Simulation summary

DyPaNi$_2$B$_8$ (space group Imm2) by r2SCAN (remark: 4f moments left out) -> magnetic moment 0.00 μB/atom
Ga$_2$S$_3$ (space group R-3m) by rev-vdW-DF2 -> density 4.11 g/cm³, energy above competing phases 121 meV/atom [observed: Ga2S3 (α, monoclinic, Cc): density = 3.74 g/cm³]
Fe$_2$NiSi (space group F-43m) by r2SCAN -> shear modulus 94 GPa, Young's modulus 246 GPa
Pr3HfAs2F7 (space group P-3) by HSE06 (remark: 4f levels left out) -> calculated least direct gap 1.35 eV
Ag$_3$TaTe$_4$ (space group P-43m) by r2SCAN+rVV10 -> calculated band gap 1.43 eV
AgCu$_2$TaTe$_4$ (space group P-42m) by HSE06 -> calculated least direct gap 2.25 eV
CaV$_2$O$_4$ (space group P-1) by r2SCAN+U -> magnetic moment 0.00 μB/atom
CaGaTiN$_3$ (space group Cc) by r2SCAN -> shear modulus 58 GPa, Young's modulus 154 GPa